Calculated properties

compound & case & method & remark & atomic charge of the reacting F atom at the transition state from Bader analysis [e] & atomic charge of the reacting Ti atom at the transition state from Bader analysis [e] & atomic charge of the reacting Cl atom at the transition state from Bader analysis [e] \\
\hline
fluorinated β-Ga$_{2}$O$_{3}$(010) with 11.6 F/nm² & ligand transfer F* + TiCl4 → Cl* + TiFCl3, which hands Cl to a top Ga atom (originally bonded to 3 F and 2 O), surface unit cell of 1.37 nm² & r2SCAN+rVV10 & the saddle may be that of another motion; the surface is metastable, as it has a lower form & -0.74 & 2.10 & -0.55 \\